Computed values

PBE+D3(BJ) predicts that ordered W<sub>0.5</sub>Mo<sub>0.5</sub>Te<sub>2</sub> (No. 31) (under biaxial strain of -0.5% in the (001) plane) has a volume of 24.4 A^3/atom.
PBE gives AlB2-type TaB2 (P6/mmm) a Debye characteristic temperature from elastic data of 638.1 K. Experiment gives TaB2 (P6/mmm) a Debye temperature of 545 K.
PBE+U gives KAgVO<sub>3</sub> (No. 63) an E<sub>form</sub> of -1.82 eV atom⁻¹.
PET-OMat-S (machine-learned potential) gives ordered CoPdGe<sub>0.5</sub>Si<sub>1.5</sub> (No. 6) an isotropic shear modulus μ (Hill approximation) of 72.15 GPa, a Hill Young's modulus E<sub>H</sub> of 188.1 GPa, a Poisson's ratio (Voigt–Reuss–Hill average) of 0.303, an isotropic aggregate V<sub>P</sub> of 5.877 km/s, a S-wave velocity of the polycrystalline material of 3.123 km/s and a Debye characteristic temperature from elastic data of 434.4 K.
PBE predicts that LaCo2BO6 (R32) has a density of electronic states g(E) within roughly 0.2 eV on either side of the Fermi level of 0.774 states/eV per atom, a spin polarisation near the Fermi level of -68.22 % and a maximum site-projected spin moment of 1.975 Bohr magnetons.
rev-vdW-DF2 gives PbGeAs<sub>2</sub> (No. 160) (lattice parameters set to PbSiAs<sub>2</sub> values) a density of electronic states g(E) within roughly 0.2 eV on either side of the Fermi level of 0.259 states/eV per atom and an average Fermi velocity of 4.730 10⁵ m/s.
r2SCAN predicts that AuBiOSe (No. 160) has a density of electronic states g(E) within roughly 0.2 eV on either side of the Fermi level of 0.101 states/eV per atom.
r2SCAN gives In2AlAs3 (I-4m2) (-3% uniaxial strain along [110], other dimensions held) an energy relative to the unstrained structure of 7.154 meV/atom and a uniaxial normal stress (compression negative) of -2.894 GPa.
rev-vdW-DF2 gives ScGe2BiSe5 (P3m1) (+1% biaxial strain in the (0001) plane) a cell length a of 3.944 Å, a c-axis length of 16.97 Å, a mass density of 5.766 g/cm3, a mean NN distance of 2.703 Å, a smallest first-neighbour distance of bismuth of 2.836 Å and a largest Bi–ligand distance in the first coordination shell of 3.156 Å.
PET-OMAD-S (machine-learned potential) gives TiTa<sub>5</sub>Ru<sub>6</sub> (No. 10) (pressure: 3 GPa) a volume of 15.1 A^3/atom.
LDA (VWN) gives ZrNbO<sub>4</sub> (No. 166) a density of electronic states g(E) within roughly 0.2 eV on either side of the Fermi level of 0.909 states/eV per atom.
PBEsol predicts that AuCuIn (No. 216) has a mass density of 10.57 g/cm3, a mean NN distance of 2.675 Å, a cell length a of 6.178 Å and a mean bond length between the Cu site and its 4 nearest neighbours of 2.675 Å.
PBE predicts that cuprous oxide (Cu<sub>2</sub>O) (No. 224) has a lowest optical-branch frequency at the BZ center (negative for an imaginary mode) of 62.64 cm^-1.
PBE+D3(BJ) gives SnZnO<sub>2</sub> (No. 99) (pressure: 2 GPa) a cell length a of 3.881 Å, a c-axis length of 11.80 Å, a mass density of 6.057 g/cm3 and a mean NN distance of 2.103 Å.
PBE predicts that La<sub>2</sub>Au<sub>2</sub>SnAs (No. 187) (under biaxial strain of -1% in the (0001) plane) has a volume of 25.5 A^3/atom.
LDA predicts that Co<sub>2</sub>NiSi<sub>6</sub> (No. 164) has a density of electronic states g(E) within roughly 0.2 eV on either side of the Fermi level of 0.220 states/eV per atom.
GFN1-xTB (tight binding) gives ordered Si<sub>0.5</sub>Ge<sub>0.25</sub>Sn<sub>0.25</sub> (No. 156) (ε_[11-20] = -0.8%, uniaxial) a volume of 24.8 A^3/atom.
PBEsol gives In2Ga2Al3Sb7 (I-4m2) a CBM effective mass of 0.03 m_0.
HSE06@PBE gives AgTaO3 (Pm-3m) (-3% biaxial strain in the (001) plane) a computed bandgap energy of 3.42 eV.
rigid-ion Morse (force field) predicts that β-quartz silica (+2.4% (10-10) biaxial strain, out-of-plane dimension fixed) has an energy relative to the unstrained structure of 15.07 meV/atom and a mean biaxial stress (tension positive) of 6.952 GPa.
PBE predicts that CoPtAl2 (P4/mmm) (+1% biaxial strain in the (001) plane) has a volume of 13.4 A^3/atom.
r2SCAN gives AlTaO4 (I41md) a mass density of 7.287 g/cm3, a mean NN distance of 1.906 Å, a cell length a of 6.470 Å, a c-axis length of 5.920 Å and a mean bond length between the Al site and its 6 nearest neighbours of 1.927 Å. Measurements on AlTaO4 (alumotantite, Pbcn) find a density of 7.47 g/cm³.
PBEsol gives a sheet of Sc2Te3 a conduction band minimum below the vacuum level of 4.82 eV.
PBE+U predicts that NaBaSnBiO6 (F-43m) (remark: doubtful) has a density of electronic states g(E) within roughly 0.2 eV on either side of the Fermi level of 0.131 states/eV per atom.